Computed values

Calculations on cubic lanthanum iridium oxide La$_{4}$Ir$_{6}$O$_{19}$ [I23, #197] with r²SCAN (remark: the magnetic order is undecided) yield a magnetic moment per atom of 0.07 Bohr magnetons per atom.

Calculations on monoclinic KSbS$_{2}$ [C2/c, #15] (wavelength: 355, thickness: 2000, diameter: 80, bias: 5, gap: HSE06, bands: semilocal) with AMSET (on r2SCAN's bands) yield an electron drift mobility in the photodiode of 19.5 cm² V⁻¹ s⁻¹ and a μ$_{h}$ (photodiode) of 11.2 cm² V⁻¹ s⁻¹.

Calculations on hexagonal calcium osmium silicide CaOs$_{6}$Si$_{4}$ [P-6m2, #187] with r²SCAN yield a mean atomic volume of 14.3 Å³ per atom.

With r²SCAN, we obtain for rhombohedral SrHf(BO$_{3}$)$_{2}$ [R-3, #148] a mean atomic volume of 12.1 Å³ per atom.